At the DFT-r2SCAN level, Hg₃AsS₄Br (P6₃mc) shows a n_o of 2.727 and a n_c of 2.196.
At the DFT-r2SCAN level, CsAs₄F₁₃ (I4̄) shows a n_o of 1.501 and a n_c of 1.520.
At the DFT-r2SCAN level, Al4CON2 (I-42m) shows a n_o of 2.155 and a n_c of 2.140.
According to r2SCAN and r2SCAN+rVV10, Ba₂InAsS₅ (Cmc2₁) has a refractive index for light polarized along the a axis of 2.833, an index of refraction for b-polarized light of 2.402 and a n_c of 2.447.
At the DFT-r2SCAN level, NaSnP (P6₃mc) shows a n_o of 3.189 and a n_c of 2.581.
According to DFT-r2SCAN, PbZr₃O₈ (I4̄2m) has a n_o of 2.396 and a n_c of 2.239.
At the DFT-r2SCAN level, AlTaO₄ (Pnc2) shows a refractive index for light polarized along the a axis of 2.055, an index of refraction for b-polarized light of 2.136 and a n_c of 2.045.
At the DFT-r2SCAN level, BaSr₂In₂O₆ (I4mm) shows a n_o of 2.031 and a n_c of 1.962.